Relaxed structures from a DFT study of Ga2O3 (R-3c); corundum-type structure, in shear on (0001) along [2-1-10]

They can include metastable forms, forms that only their symmetry keeps from distorting, and reference structures, such as a clean host or a free molecule. Many lattices were held, and may come from another functional.

The crystal (Ga2O3), relaxed in r2SCAN with its shear strain held at 1.4% and its other strains free:
{"group": "P-1", "cell": {"a": 4.99, "b": 4.995, "c": 5.306, "alpha": 117.35, "beta": 90.37, "gamma": 119.91}, "sites": [["Ga", "2i", 0.1445, 0.2881, 0.4337], ["Ga", "2i", 0.3553, 0.7118, 0.0663], ["O", "2i", 0.0534, 0.8036, 0.2502], ["O", "2i", 0.2505, 0.8039, 0.7504], ["O", "2i", 0.4466, 0.4999, 0.2502]]}

The crystal (Ga2O3), relaxed in r2SCAN with its shear strain held at 3.5% and its other strains free:
{"group": "P-1", "cell": {"a": 4.982, "b": 4.996, "c": 5.268, "alpha": 116.49, "beta": 90.92, "gamma": 119.75}, "sites": [["Ga", "2i", 0.1444, 0.2862, 0.4335], ["Ga", "2i", 0.3553, 0.7134, 0.0666], ["O", "2i", 0.0534, 0.8041, 0.2505], ["O", "2i", 0.2511, 0.8047, 0.751], ["O", "2i", 0.4466, 0.5, 0.2505]]}

The crystal (Ga2O3), relaxed in r2SCAN with its shear strain held at 7% and its other strains free:
{"group": "P-1", "cell": {"a": 4.968, "b": 5.003, "c": 5.211, "alpha": 115.03, "beta": 91.76, "gamma": 119.52}, "sites": [["Ga", "2i", 0.144, 0.2825, 0.4329], ["Ga", "2i", 0.3556, 0.7163, 0.0674], ["O", "2i", 0.0538, 0.8052, 0.2512], ["O", "2i", 0.2522, 0.8069, 0.7523], ["O", "2i", 0.4464, 0.5001, 0.251]]}

The crystal (Ga2O3), relaxed in r2SCAN with its shear strain held at 10.5% and its other strains free:
{"group": "P-1", "cell": {"a": 4.951, "b": 5.015, "c": 5.164, "alpha": 113.58, "beta": 92.5, "gamma": 119.24}, "sites": [["Ga", "2i", 0.1437, 0.2779, 0.4316], ["Ga", "2i", 0.3565, 0.7198, 0.0688], ["O", "2i", 0.0548, 0.8072, 0.2527], ["O", "2i", 0.2532, 0.81, 0.7545], ["O", "2i", 0.4462, 0.5005, 0.2516]]}

The crystal (Ga2O3), relaxed in r2SCAN with its shear strain held at 14% and its other strains free:
{"group": "P-1", "cell": {"a": 4.929, "b": 5.034, "c": 5.125, "alpha": 112.18, "beta": 93.09, "gamma": 118.87}, "sites": [["Ga", "2i", 0.1439, 0.2735, 0.4309], ["Ga", "2i", 0.3593, 0.7263, 0.0731], ["O", "2i", 0.0578, 0.8118, 0.2566], ["O", "2i", 0.2535, 0.8131, 0.7577], ["O", "2i", 0.4456, 0.5008, 0.2518]]}

The crystal (Ga2O3), relaxed in r2SCAN with its shear strain held at 17.5% and its other strains free:
{"group": "P-1", "cell": {"a": 5.003, "b": 5.025, "c": 5.173, "alpha": 95.91, "beta": 109.83, "gamma": 118.34}, "sites": [["Ga", "2i", 0.2202, 0.6371, 0.8759], ["Ga", "2i", 0.3039, 0.1582, 0.4617], ["O", "2i", 0.1495, 0.9283, 0.7201], ["O", "2i", 0.2161, 0.7514, 0.2402], ["O", "2i", 0.4829, 0.5735, 0.7386]]}

The crystal (Ga2O3), relaxed in r2SCAN with its shear strain held at 12.25% and its other strains free:
{"group": "P-1", "cell": {"a": 4.941, "b": 5.023, "c": 5.142, "alpha": 112.87, "beta": 92.83, "gamma": 119.06}, "sites": [["Ga", "2i", 0.1437, 0.2757, 0.4311], ["Ga", "2i", 0.3574, 0.7224, 0.0703], ["O", "2i", 0.0558, 0.8089, 0.2541], ["O", "2i", 0.2535, 0.8116, 0.7558], ["O", "2i", 0.446, 0.5007, 0.2518]]}

The crystal (Ga2O3), relaxed in r2SCAN with its shear strain held at 15.75% and its other strains free:
{"group": "P-1", "cell": {"a": 4.921, "b": 5.04, "c": 5.109, "alpha": 111.45, "beta": 93.46, "gamma": 118.59}, "sites": [["Ga", "2i", 0.1455, 0.2758, 0.4342], ["Ga", "2i", 0.3624, 0.7349, 0.0807], ["O", "2i", 0.0622, 0.8195, 0.2611], ["O", "2i", 0.2527, 0.8097, 0.7581], ["O", "2i", 0.4437, 0.5011, 0.2514]]}

The crystal (Ga2O3), relaxed in r2SCAN with its shear strain held at 16.63% and its other strains free:
{"group": "P-1", "cell": {"a": 4.924, "b": 5.041, "c": 5.109, "alpha": 111.03, "beta": 93.79, "gamma": 118.43}, "sites": [["Ga", "2i", 0.1471, 0.279, 0.4377], ["Ga", "2i", 0.3648, 0.7428, 0.0883], ["O", "2i", 0.0658, 0.826, 0.2654], ["O", "2i", 0.2516, 0.8058, 0.7587], ["O", "2i", 0.4417, 0.5024, 0.2518]]}

The crystal (Ga2O3), relaxed in r2SCAN with its shear strain held at 16.19% and its other strains free:
{"group": "P-1", "cell": {"a": 4.922, "b": 5.04, "c": 5.108, "alpha": 111.24, "beta": 93.62, "gamma": 118.51}, "sites": [["Ga", "2i", 0.1462, 0.2772, 0.4358], ["Ga", "2i", 0.3634, 0.7383, 0.084], ["O", "2i", 0.0636, 0.8223, 0.2628], ["O", "2i", 0.2523, 0.8081, 0.7583], ["O", "2i", 0.4428, 0.5016, 0.2515]]}

The crystal (Ga2O3), relaxed in r2SCAN with its shear strain held at 15.14% and its other strains free:
{"group": "P-1", "cell": {"a": 4.923, "b": 5.039, "c": 5.114, "alpha": 111.71, "beta": 93.31, "gamma": 118.7}, "sites": [["Ga", "2i", 0.1447, 0.2741, 0.4322], ["Ga", "2i", 0.3612, 0.7309, 0.0771], ["O", "2i", 0.0602, 0.8158, 0.259], ["O", "2i", 0.2531, 0.8117, 0.7582], ["O", "2i", 0.4447, 0.5009, 0.2516]]}

The crystal (Ga2O3), relaxed in PBEsol with its shear strain held at 1.4% and its other strains free:
{"group": "P-1", "cell": {"a": 5.003, "b": 5.007, "c": 5.31, "alpha": 117.4, "beta": 90.37, "gamma": 119.91}, "sites": [["Ga", "2i", 0.1441, 0.2874, 0.4327], ["Ga", "2i", 0.3557, 0.7125, 0.0673], ["O", "2i", 0.0526, 0.8029, 0.2501], ["O", "2i", 0.2505, 0.803, 0.7502], ["O", "2i", 0.4473, 0.4999, 0.2501]]}

The crystal (Ga2O3), relaxed in PBEsol with its shear strain held at 3.5% and its other strains free:
{"group": "P-1", "cell": {"a": 4.995, "b": 5.009, "c": 5.272, "alpha": 116.54, "beta": 90.91, "gamma": 119.76}, "sites": [["Ga", "2i", 0.144, 0.2857, 0.4326], ["Ga", "2i", 0.3556, 0.7139, 0.0675], ["O", "2i", 0.0526, 0.8034, 0.2503], ["O", "2i", 0.2513, 0.8039, 0.7506], ["O", "2i", 0.4473, 0.4997, 0.2503]]}

The crystal (Ga2O3), relaxed in PBEsol with its shear strain held at 7% and its other strains free:
{"group": "P-1", "cell": {"a": 4.982, "b": 5.014, "c": 5.214, "alpha": 115.08, "beta": 91.76, "gamma": 119.52}, "sites": [["Ga", "2i", 0.1437, 0.2822, 0.432], ["Ga", "2i", 0.3557, 0.7166, 0.0682], ["O", "2i", 0.0528, 0.8046, 0.2508], ["O", "2i", 0.2526, 0.8057, 0.7514], ["O", "2i", 0.4471, 0.4997, 0.2507]]}

The crystal (Ga2O3), relaxed in PBEsol with its shear strain held at 10.5% and its other strains free:
{"group": "P-1", "cell": {"a": 4.967, "b": 5.025, "c": 5.164, "alpha": 113.62, "beta": 92.53, "gamma": 119.26}, "sites": [["Ga", "2i", 0.1435, 0.278, 0.4309], ["Ga", "2i", 0.3563, 0.72, 0.0696], ["O", "2i", 0.0535, 0.8064, 0.2519], ["O", "2i", 0.2537, 0.8086, 0.7531], ["O", "2i", 0.4469, 0.4999, 0.2511]]}

The crystal (Ga2O3), relaxed in PBEsol with its shear strain held at 14% and its other strains free:
{"group": "P-1", "cell": {"a": 4.945, "b": 5.042, "c": 5.125, "alpha": 112.2, "beta": 93.14, "gamma": 118.9}, "sites": [["Ga", "2i", 0.1438, 0.2744, 0.4307], ["Ga", "2i", 0.3591, 0.7266, 0.0742], ["O", "2i", 0.0565, 0.8113, 0.2555], ["O", "2i", 0.2542, 0.8108, 0.7557], ["O", "2i", 0.446, 0.4999, 0.2511]]}

The crystal (Ga2O3), relaxed in PBEsol with its shear strain held at 17.5% and its other strains free:
{"group": "P-1", "cell": {"a": 5.009, "b": 5.022, "c": 5.15, "alpha": 110.1, "beta": 95.47, "gamma": 118.33}, "sites": [["Ga", "2i", 0.1554, 0.2984, 0.4555], ["Ga", "2i", 0.3643, 0.771, 0.1173], ["O", "2i", 0.0707, 0.845, 0.2769], ["O", "2i", 0.2492, 0.7874, 0.7584], ["O", "2i", 0.4302, 0.5098, 0.2561]]}

The crystal (Ga2O3), relaxed in PBEsol with its shear strain held at 12.25% and its other strains free:
{"group": "P-1", "cell": {"a": 4.956, "b": 5.032, "c": 5.143, "alpha": 112.91, "beta": 92.85, "gamma": 119.09}, "sites": [["Ga", "2i", 0.1435, 0.2761, 0.4308], ["Ga", "2i", 0.3575, 0.7229, 0.0716], ["O", "2i", 0.0548, 0.8085, 0.2534], ["O", "2i", 0.254, 0.8097, 0.7542], ["O", "2i", 0.4464, 0.4999, 0.2511]]}

The crystal (Ga2O3), relaxed in PBEsol with its shear strain held at 16.63% and its other strains free:
{"group": "P-1", "cell": {"a": 4.936, "b": 5.051, "c": 5.106, "alpha": 111.07, "beta": 93.76, "gamma": 118.5}, "sites": [["Ga", "2i", 0.1461, 0.2774, 0.4356], ["Ga", "2i", 0.3633, 0.7394, 0.0858], ["O", "2i", 0.0625, 0.8223, 0.2624], ["O", "2i", 0.2531, 0.8065, 0.757], ["O", "2i", 0.4429, 0.5007, 0.2509]]}

The crystal (Ga2O3), relaxed in PBEsol with its shear strain held at 15.75% and its other strains free:
{"group": "P-1", "cell": {"a": 4.937, "b": 5.048, "c": 5.11, "alpha": 111.46, "beta": 93.51, "gamma": 118.66}, "sites": [["Ga", "2i", 0.1448, 0.275, 0.4328], ["Ga", "2i", 0.3613, 0.7331, 0.0799], ["O", "2i", 0.0595, 0.8169, 0.259], ["O", "2i", 0.2539, 0.8094, 0.7566], ["O", "2i", 0.4445, 0.5001, 0.2509]]}

The crystal (Ga2O3), relaxed in RPBE with the lattice free:
{"group": "R-3c", "cell": {"a": 5.102, "c": 13.761}, "sites": [["Ga", "12c", 0, 0, 0.1442], ["O", "18e", 0, 0.3033, 0.25]]}

The crystal (Ga2O3), relaxed in RPBE with its shear strain held at 1.4% and its other strains free:
{"group": "P-1", "cell": {"a": 5.097, "b": 5.103, "c": 5.424, "alpha": 117.33, "beta": 90.37, "gamma": 119.9}, "sites": [["Ga", "2i", 0.1441, 0.2873, 0.4327], ["Ga", "2i", 0.3556, 0.7125, 0.0673], ["O", "2i", 0.0532, 0.8035, 0.2504], ["O", "2i", 0.2505, 0.804, 0.7507], ["O", "2i", 0.4466, 0.5001, 0.2504]]}

The crystal (Ga2O3), relaxed in RPBE with its shear strain held at 3.5% and its other strains free:
{"group": "P-1", "cell": {"a": 5.088, "b": 5.105, "c": 5.385, "alpha": 116.48, "beta": 90.91, "gamma": 119.73}, "sites": [["Ga", "2i", 0.1439, 0.2852, 0.4324], ["Ga", "2i", 0.3556, 0.7143, 0.0676], ["O", "2i", 0.0533, 0.804, 0.251], ["O", "2i", 0.2511, 0.8052, 0.752], ["O", "2i", 0.4466, 0.5005, 0.251]]}

The crystal (Ga2O3), relaxed in RPBE with its shear strain held at 7% and its other strains free:
{"group": "P-1", "cell": {"a": 5.073, "b": 5.113, "c": 5.328, "alpha": 115.05, "beta": 91.73, "gamma": 119.47}, "sites": [["Ga", "2i", 0.1434, 0.2809, 0.4315], ["Ga", "2i", 0.3561, 0.7177, 0.0687], ["O", "2i", 0.0539, 0.8054, 0.2525], ["O", "2i", 0.252, 0.8079, 0.7544], ["O", "2i", 0.4464, 0.5011, 0.2518]]}

The crystal (Ga2O3), relaxed in RPBE with its shear strain held at 10.5% and its other strains free:
{"group": "P-1", "cell": {"a": 5.054, "b": 5.129, "c": 5.28, "alpha": 113.63, "beta": 92.41, "gamma": 119.17}, "sites": [["Ga", "2i", 0.1429, 0.2756, 0.4297], ["Ga", "2i", 0.3575, 0.7222, 0.0711], ["O", "2i", 0.0554, 0.8078, 0.2552], ["O", "2i", 0.2528, 0.8117, 0.7578], ["O", "2i", 0.446, 0.5018, 0.2527]]}

The crystal (Ga2O3), relaxed in RPBE with its shear strain held at 14% and its other strains free:
{"group": "P-1", "cell": {"a": 5.038, "b": 5.144, "c": 5.245, "alpha": 112.19, "beta": 93.05, "gamma": 118.68}, "sites": [["Ga", "2i", 0.1448, 0.2758, 0.4332], ["Ga", "2i", 0.3626, 0.7357, 0.0825], ["O", "2i", 0.0619, 0.8186, 0.2629], ["O", "2i", 0.252, 0.8097, 0.7608], ["O", "2i", 0.4434, 0.5027, 0.2526]]}

The crystal (Ga2O3), relaxed in RPBE with its shear strain held at 12.25% and its other strains free:
{"group": "P-1", "cell": {"a": 5.044, "b": 5.137, "c": 5.26, "alpha": 112.93, "beta": 92.71, "gamma": 118.96}, "sites": [["Ga", "2i", 0.1433, 0.2745, 0.4303], ["Ga", "2i", 0.3595, 0.7272, 0.075], ["O", "2i", 0.0578, 0.8116, 0.2581], ["O", "2i", 0.2527, 0.812, 0.7595], ["O", "2i", 0.4452, 0.5021, 0.2527]]}

The crystal (Ga2O3), relaxed in RPBE with its shear strain held at 17.5% and its other strains free:
{"group": "P-1", "cell": {"a": 5.089, "b": 5.225, "c": 5.343, "alpha": 96.41, "beta": 109.19, "gamma": 118.59}, "sites": [["Ga", "2i", 0.1967, 0.6396, 0.8569], ["Ga", "2i", 0.3171, 0.1677, 0.4781], ["O", "2i", 0.1371, 0.9303, 0.7147], ["O", "2i", 0.2239, 0.7489, 0.2345], ["O", "2i", 0.4668, 0.5818, 0.7266]]}

The crystal (Ga2O3), relaxed in RPBE with its shear strain held at 15.75% and its other strains free:
{"group": "P-1", "cell": {"a": 5.083, "b": 5.195, "c": 5.332, "alpha": 95.81, "beta": 110.18, "gamma": 118.52}, "sites": [["Ga", "2i", 0.2093, 0.6389, 0.8658], ["Ga", "2i", 0.3115, 0.1633, 0.4697], ["O", "2i", 0.1461, 0.9309, 0.7181], ["O", "2i", 0.219, 0.7502, 0.2361], ["O", "2i", 0.4741, 0.5775, 0.7313]]}

The crystal (Ga2O3), relaxed in RPBE with its shear strain held at 14.87% and its other strains free:
{"group": "P-1", "cell": {"a": 5.086, "b": 5.166, "c": 5.317, "alpha": 95.31, "beta": 110.79, "gamma": 118.49}, "sites": [["Ga", "2i", 0.2204, 0.6385, 0.8745], ["Ga", "2i", 0.3059, 0.1595, 0.4626], ["O", "2i", 0.1531, 0.9315, 0.7213], ["O", "2i", 0.2146, 0.7507, 0.2375], ["O", "2i", 0.48, 0.5736, 0.7355]]}

The crystal (Ga2O3), relaxed in RPBE with its shear strain held at 14.44% and its other strains free:
{"group": "P-1", "cell": {"a": 5.047, "b": 5.137, "c": 5.247, "alpha": 111.91, "beta": 93.37, "gamma": 118.55}, "sites": [["Ga", "2i", 0.1469, 0.2804, 0.4375], ["Ga", "2i", 0.3638, 0.7429, 0.0899], ["O", "2i", 0.0647, 0.8244, 0.2664], ["O", "2i", 0.251, 0.8054, 0.7608], ["O", "2i", 0.4412, 0.5039, 0.2531]]}

The crystal (Ga2O3), relaxed in RPBE with its shear strain held at 13.16% and its other strains free:
{"group": "P-1", "cell": {"a": 5.04, "b": 5.142, "c": 5.251, "alpha": 112.55, "beta": 92.88, "gamma": 118.82}, "sites": [["Ga", "2i", 0.1439, 0.2745, 0.4312], ["Ga", "2i", 0.3609, 0.7309, 0.0781], ["O", "2i", 0.0596, 0.8146, 0.2602], ["O", "2i", 0.2524, 0.8115, 0.7603], ["O", "2i", 0.4445, 0.5023, 0.2527]]}
